Simulation summary

- In3Se4 in R-3m, no. 166, silver atom occupying an indium lattice site (Ag_In) (3-fold site), 1/12 substitution: r2SCAN+D3(BJ) lattice constant a 3.998 Å, c-axis length 37.98 Å, mean dopant-site bond length (CN = 3) 2.675 Å, volume change per atom -0.670 %
- Sn2AsTe in R-3m, no. 166, iodine atom occupying a tellurium lattice site (I_Te), 1/7 substitution: r2SCAN meta-GGA lattice constant a 4.252 Å, c-axis length 21.45 Å, mean dopant-site bond length (CN = 6) 3.294 Å, volume change per atom 1.674 %
- KLi2SbSe4 in I-42m, no. 121: HSE06 hybrid DFT lattice constant a 7.028 Å, c-axis length 8.987 Å, mass density 3.671 g/cm^3, average distance from each atom to its closest neighbor 2.624 Å, shortest interatomic distance d_min 2.479 Å
- Zr6NO2 in Pnnm, no. 58: r2SCAN meta-GGA lattice constant a 5.187 Å, cell length b 5.666 Å, c-axis length 9.805 Å, mass density 6.838 g/cm^3, average distance from each atom to its closest neighbor 2.277 Å, shortest interatomic distance d_min 2.267 Å
- SiO2 in C2, C substituting for Si (site 1 of 4), 5% C: DFT (PBEsol) lattice constant a 7.488 Å, cell length b 11.79 Å, c-axis length 4.870 Å, mean dopant-site bond length (CN = 4) 1.387 Å, volume change per atom -4.225 %
- Cu2HgSiS4 in Pmn2_1, no. 31, carbon atom occupying a sulfur lattice site (C_S) (site 1 of 3), 1/16 substitution: r2SCAN meta-GGA lattice constant a 7.415 Å, cell length b 6.454 Å, c-axis length 6.288 Å, mean dopant-site bond length (CN = 4) 1.952 Å, volume change per atom -2.112 %
- LaAu4Ag2 in I4/mmm: r2SCAN meta-GGA lattice constant a 7.244 Å, c-axis length 5.400 Å, mass density 13.39 g/cm^3, average distance from each atom to its closest neighbor 2.836 Å, mean La–neighbor distance (12 nearest neighbors) 3.281 Å
- Rb4HfTe4 in I-42m, no. 121: HSE06 hybrid DFT lattice constant a 7.540 Å, c-axis length 14.79 Å, mass density 4.071 g/cm^3, average distance from each atom to its closest neighbor 3.162 Å, shortest interatomic distance d_min 2.723 Å
- BeO in P4_2/mnm, no. 136, bromine atom occupying an oxygen lattice site (Br_O), 1/32 substitution: r2SCAN meta-GGA lattice constant a 4.681 Å, c-axis length 2.720 Å, mean dopant-site bond length (CN = 4) 2.127 Å, volume change per atom 4.776 %
- ordered W0.75Mo0.25 in C2/m, no. 12, tantalum atom occupying a molybdenum lattice site (Ta_Mo), 1/8 substitution: r2SCAN meta-GGA lattice constant a 10.50 Å, cell length b 8.961 Å, c-axis length 2.747 Å, mean dopant-site bond length (CN = 8) 2.762 Å, volume change per atom 0.388 %
- Al2S3, zinc atom occupying an aluminum lattice site (Zn_Al) (6-fold site) in a sheet, 1/8 substitution: r2SCAN meta-GGA lattice constant a 3.579 Å, cell length b 5.889 Å, vertical distance between the top and bottom atoms 7.219 Å, mean dopant-site bond length (CN = 6) 2.580 Å, areal strain based on area per atom -0.215 %
- RuSi4P4 in P1, As substituting for P (site 4 of 4), 1 in 24: r2SCAN meta-GGA lattice constant a 4.959 Å, cell length b 5.664 Å, c-axis length 6.190 Å, mean dopant-site bond length (CN = 4) 2.364 Å, volume change per atom 0.523 %
- CoSn2 in I4/mcm, Nb substituting for Sn, 1 in 16: r2SCAN meta-GGA lattice constant a 6.276 Å, c-axis length 5.429 Å, mean dopant-site bond length (CN = 15) 3.095 Å, volume change per atom -1.098 %
- LuHCl, C substituting for H in a sheet, 1 in 8: r2SCAN meta-GGA lattice constant a 3.679 Å, vertical distance between the top and bottom atoms 6.104 Å, mean dopant-site bond length (CN = 4) 2.152 Å, areal strain based on area per atom 3.009 %
- ordered Cd0.6Hg0.4Se0.2Te0.8 in R3m, no. 160, chlorine atom occupying a tellurium lattice site (Cl_Te) (next to 1 Cd and 3 Hg), 1/16 substitution: r2SCAN meta-GGA lattice constant a 4.591 Å, c-axis length 56.17 Å, mean dopant-site bond length (CN = 4) 2.964 Å, volume change per atom 0.451 %
- ordered In0.875Ga0.125P in Fmm2, no. 42, lead atom occupying an indium lattice site (Pb_In) (site 1 of 3), 1/14 substitution: r2SCAN meta-GGA lattice constant a 8.345 Å, cell length b 16.61 Å, c-axis length 11.71 Å, mean dopant-site bond length (CN = 4) 2.709 Å, volume change per atom 1.444 %